DFT results

crystal  system  functional  remark  isotropic hyperfine parameter for ⁶⁹Ga [MHz]  smallest-magnitude ⁶⁹Ga A-tensor principal value [MHz]  intermediate-magnitude principal value of the ⁶⁹Ga hyperfine tensor [MHz]  ⁶⁹Ga hyperfine coupling Azz (largest-magnitude principal value) [MHz]
low-density amorphous InGaZnO4 (5.24 g/cm³)  Ga atom (neighbours O at 1.82, 1.84, 1.87 and 1.89 Å; nearest metal Ga at 3.14 Å; 4.43 Å from the defect) at an O vacancy (charge +1; the missing O was bonded to 1 In, 1 Ga and 1 Zn; nearest metals Ga at 1.6 Å, Zn at 2.4 Å, In at 3.3 Å, Zn at 3.3 Å and Zn at 3.4 Å)  LAK on r²SCAN geometries  not checked against measurements; a learned potential made the glass; the isotropic part lacks core polarization; this form is never the stable one in HSE06  76.7  73.3  73.8  83.0
Ga2O3 in the amorphous phase  Ga atom (neighbours O at 1.84, 1.87, 1.91, 2.05 and 2.08 Å; nearest metal Ga at 2.97 Å; 3.73 Å from the defect) at an O vacancy (charge +1; the missing O was bonded to 3 Ga; nearest metals Ga at 1.7 Å, Ga at 1.7 Å, Ga at 1.8 Å, Ga at 3.7 Å and Ga at 3.7 Å)  r²SCAN  not checked against measurements; a learned potential made the glass; this method's Ga and In couplings were 30 to 70% too small in two measured radicals; the isotropic part lacks core polarization; this form is never the stable one in HSE06  47.9  43.6  43.9  56.2
In-Ga-O in the amorphous phase (In:Ga at. ratio 1:5)  Ga atom (neighbours O at 1.85, 1.85, 1.88 and 1.90 Å; nearest metal Ga at 3.00 Å; 2.34 Å from the defect) at an O vacancy holding one H (charge 0; as H on metal; the missing O was bonded to 1 In and 3 Ga; nearest metals Ga at 1.9 Å, Ga at 2.1 Å, In at 2.3 Å, Ga at 2.3 Å and In at 3.5 Å)  r²SCAN  not checked against measurements; a learned potential made the glass; it may ionize in a larger cell; this method's Ga and In couplings were 30 to 70% too small in two measured radicals; the isotropic part lacks core polarization; this form is never the stable one in HSE06  88.1  82.6  83.2  98.4
amorphous Ga-Zn oxide (Ga:Zn = 5:1)  Ga atom (neighbours O at 1.86, 1.88 and 1.88 Å; H at 1.71 Å; nearest metal Ga at 2.74 Å; 1.57 Å from the defect) at an O vacancy holding one H (charge 0; as H on metal; the missing O was bonded to 3 Ga; nearest metals Ga at 1.6 Å, Ga at 1.8 Å, Ga at 2.0 Å, Ga at 3.5 Å and Ga at 3.5 Å)  HSE06 on r²SCAN geometries  not checked against measurements; a learned potential made the glass; the structure isn't a minimum in HSE06; this method's Ga and In couplings were 30 to 70% too small in two measured radicals; the isotropic part lacks core polarization; this form is never the stable one in HSE06  346  309  310  420
Ga-Zn-O in the amorphous phase (Ga:Zn at. ratio 1:1)  Ga atom (neighbours O at 1.84, 1.90 and 1.91 Å; nearest metal Zn at 2.74 Å; 1.82 Å from the defect) with the most spin in its sphere at an O vacancy (charge +1; the missing O was bonded to 2 Ga and 1 Zn; nearest metals Zn at 1.5 Å, Ga at 1.8 Å, Ga at 3.0 Å, Ga at 3.1 Å and Ga at 3.3 Å)  HSE06 on r²SCAN geometries  not checked against measurements; a learned potential made the glass; this method's Ga and In couplings were 30 to 70% too small in two measured radicals; the isotropic part lacks core polarization; this form is never the stable one in HSE06  2324  2257  2259  2457